{"formula": "PtSbTe", "sg": "Pmn21", "xc": "HSE", "calculated energy band gap [eV]": 0.00}
{"formula": "Mg2CdZnO4", "sg": "Cm", "xc": "HISS", "calculated energy band gap [eV]": 3.83}